Calculated properties

Q: What does a mean-field microkinetic model on r²SCAN+rVV10//rev-vdW-DF2 (worse than guessing on published processes) give for thermal ALD of Mo on Mo(321) from MoCp(CO)2(NO), then O3 (doses: 10 Pa for 2 s then 100 Pa for 10 s, with 5 s purges) (remark: this model missed its lab check; every site acts as a step edge in the model; the model has no sink for the precursor's carbon, so any that stays limits growth; saturation is unsure, as dense layers rebuild the surface; self-limited growth, with solid MoO2 favoured)?
A: The net Mo GPC at 300 °C is 3.1 atoms/nm².

Task: estimate the a mean-field microkinetic model on rev-vdW-DF2 (worse than guessing on published processes) result for the three-pulse thermal ALD process for MoSi₂ with MoOCl₄ first, SiH₄ second and H₂ third on Si-terminated tetragonal MoSi₂(112) (doses: 10 Pa for 2 s then 100 Pa for 10 s then 100 Pa for 10 s, with 5 s purges) (remark: this model missed its lab check; some by-products' volatility is assumed; saturation is unsure, as dense layers rebuild the surface; no growth of MoSi2, with solid SiO2 favoured; that may be false, as this functional puts deposition too far uphill).
Answer: net Mo GPC at 300 °C 0.00 atoms/nm², net Si GPC at 300 °C 0.00 atoms/nm², net Mo GPC at 400 °C 0.00 atoms/nm² and net Si GPC at 400 °C 0.00 atoms/nm²

Task: estimate the a mean-field microkinetic model on optB88-vdW//rev-vdW-DF2 (worse than guessing on published processes) result for the thermal ALD process for Mo₃Si with MoF₆ as the first precursor and SiH₃Cl as the second reactant on Si-terminated Mo₃Si(110) (doses: 10 Pa for 2 s then 100 Pa for 10 s, with 5 s purges) (remark: this model missed its lab check; some by-products' volatility is assumed; saturation is unsure, as dense layers rebuild the surface; self-limited growth, off the film's composition).
Answer: net Mo GPC at 100 °C 1.7 atoms/nm² and net Si GPC at 100 °C 3.4 atoms/nm²